Calculated properties

Calculations on the etch step (*O)2SiF2 + CF2(g) → (*O)SiF2-CF2-*O (CF2 inserting into the Si-O back bond; once the site has reacted with 1 HF) on amorphous SiO2 surface bearing 4.1 OH per square nanometer (1.45 nm² cell, site where one silicon atom initially has bonds of 1.57 and 1.58 Å to fluorine and 1.59 and 1.61 Å to oxygen and loses the 1.61 Å bond) with transition-state theory on HSE06-D3(BJ)//r2SCAN+rVV10 with a CCSD(T) cluster correction (remark: r2SCAN+rVV10 missed its lab check on barriers; one patch of a glass that a learned potential made; one site of one small amorphous model; the surface is metastable, as it has a lower form) yield a common logarithm of the rate in s⁻¹ per empty site for crossing the barrier from the gas at 1 Torr and 25 °C of -10.9, a common logarithm of the rate in s⁻¹ per empty site for crossing the barrier from the gas at 1 Torr and 250 °C of -5.9, a common logarithm of the rate in s⁻¹ per empty site for crossing the barrier from the gas at 1 Torr and 600 °C of -3.0, a log10 of the elementary-step rate constant in s⁻¹ from the adsorbed state at T = 25 °C of -5.1, a log10 of the elementary-step rate constant in s⁻¹ from the adsorbed state at T = 250 °C of 2.0 and a log10 of the elementary-step rate constant in s⁻¹ from the adsorbed state at T = 600 °C of 5.7.
With HSE06 + Boltzmann transport with a constant mean free path, we obtain for MgAg2Zn in Fm-3m (r2SCAN structure) (remark: not checked against measurements) a [ρ(B) − ρ(0)]/ρ(0) (orbital, B ⊥ J, mean of three axes, Bλ = 100 T nm) of 0.83 %, a [ρ(B) − ρ(0)]/ρ(0) (orbital, B ⊥ J, mean of three axes, Bλ = 1000 T nm) of 22 %, an orbital Δρ/ρ (B ∥ I, three-axis average, Bℓ = 100 T nm) of 0.27 % and an orbital Δρ/ρ (B ∥ I, three-axis average, Bℓ = 1000 T nm) of 9.7 %.